First-principles data

detailed balance with unit sticking on rev-vdW-DF2 gives the H2 adsorbate on the Ni/Si-terminated NiSi(111) facet (remark: this method missed its lab check on binding energies) a log10(k_d/s⁻¹) for desorption at 200 °C of 10.9, a log10(k_d/s⁻¹) for desorption at 300 °C of 10.9 and a log10(k_d/s⁻¹) for desorption at 400 °C of 10.8. detailed balance with unit sticking on rev-vdW-DF2 predicts that the SiCl3CH3 adsorbate on Mo(110) (remark: this method missed its lab check on binding energies) has a log10(k_d/s⁻¹) for desorption at 200 °C of 9.4, a log10(k_d/s⁻¹) for desorption at 300 °C of 10.5 and a log10(k_d/s⁻¹) for desorption at 400 °C of 11.2. detailed balance with unit sticking on r2SCAN+rVV10//rev-vdW-DF2 gives HN(CH3)2 on Si-terminated tetragonal MoSi2(112) (remark: the same calculation in rev-vdW-DF2 missed its lab check on binding energies) a log10(k_d/s⁻¹) for desorption at 200 °C of 1.3, a log10(k_d/s⁻¹) for desorption at 300 °C of 4.0 and a log10(k_d/s⁻¹) for desorption at 400 °C of 5.8. detailed balance with unit sticking on optB88-vdW//rev-vdW-DF2 gives SiCl3F on Si-terminated C54-TiSi2(111) (remark: the same calculation in rev-vdW-DF2 missed its lab check on binding energies) a log10(k_d/s⁻¹) for desorption at 200 °C of 11.6, a log10(k_d/s⁻¹) for desorption at 300 °C of 12.3 and a log10(k_d/s⁻¹) for desorption at 400 °C of 12.8. detailed balance with unit sticking on rev-vdW-DF2 predicts that the CH3 adsorbate on Ir(211) (remark: this method missed its lab check on binding energies) has a log10(k_d/s⁻¹) for desorption at 200 °C of -11.6, a log10(k_d/s⁻¹) for desorption at 300 °C of -6.7 and a log10(k_d/s⁻¹) for desorption at 400 °C of -3.3. detailed balance with unit sticking on rev-vdW-DF2 predicts that CH3NH2 adsorbed on Al/Sc-terminated Al3Sc(111) (remark: this method missed its lab check on binding energies) has a log10(k_d/s⁻¹) for desorption at 200 °C of 4.7, a log10(k_d/s⁻¹) for desorption at 300 °C of 6.6 and a log10(k_d/s⁻¹) for desorption at 400 °C of 8.0. detailed balance with unit sticking on rev-vdW-DF2 predicts that the C2H6 adsorbate on the N/Ti-terminated TiN(100) facet (remark: this method missed its lab check on binding energies) has a log10(k_d/s⁻¹) for desorption at 200 °C of 12.0, a log10(k_d/s⁻¹) for desorption at 300 °C of 12.3 and a log10(k_d/s⁻¹) for desorption at 400 °C of 12.5. detailed balance with unit sticking on optB88-vdW//rev-vdW-DF2 predicts that AlH(N(CH3)2)2 adsorbed on Al-terminated RuAl(100) (remark: the same calculation in rev-vdW-DF2 missed its lab check on binding energies) has a log10(k_d/s⁻¹) for desorption at 200 °C of -14.7, a log10(k_d/s⁻¹) for desorption at 300 °C of -8.7 and a log10(k_d/s⁻¹) for desorption at 400 °C of -4.5.